Computed values

## Sc2MoO5 (P1)
DFT (r2SCAN) results
magnetic moment: 0.25 μB/atom

## Mo2SiO6 (Pnma)
DFT (r2SCAN) results
maximum magnetic moment on an individual atom: 0.43 μ_B
net magnetization: 0.00 T
FM stabilisation energy against the most favourable competing order: -32.7 meV per magnetic atom